transition-state theory on r2SCAN+rVV10 gives the reaction Cl* + MoO2Cl2 → MoO2Cl3* (bound by one of its O in the place of that Cl) on chlorinated (-111) face of monoclinic-phase HfO2 with 2.3 singly coordinated and 6.9 bridging Cl ligands per nm² (supercell area 1.31 nm², p_gas = 10 Pa) (remark: this method missed its lab check on sticking probabilities; includes the strain of a crowded layer) a kB T² d ln k/dT for the reaction from the adsorbed state at 250 °C of 0.61 eV, a log10 of the pre-exponential factor for the reaction from the adsorbed state in s⁻¹ at 250 °C of 11.4, a log10(k/s⁻¹) from the adsorbed state at 250 °C of 5.6, a log10 of the reverse rate constant in s⁻¹ at 250 °C of 6.6 and a log10 of the forward turnover frequency in s⁻¹ at 250 °C, neglecting the reverse reaction of -3.2.

transition-state theory on optB88-vdW//r2SCAN+rVV10 gives Mo(CO)6 adsorbed on a full inhibitor layer of bis(dimethylamino)dimethylsilane (bound by SiMe2(NMe2)2 → SiC4H12N* + C2H6N*; 1.1 per nm²) on bare TiN(100) (1.78 nm² cell) (remark: not checked against measurements; with estimated vibrations) an activation energy for molecular desorption from the Arrhenius equation at 250 °C of 0.72 eV, a base-10 logarithm of the rate constant for desorption of the intact molecule in s⁻¹ at 150 °C of 11.1 and a base-10 logarithm of the rate constant for desorption of the intact molecule in s⁻¹ at 250 °C of 12.8.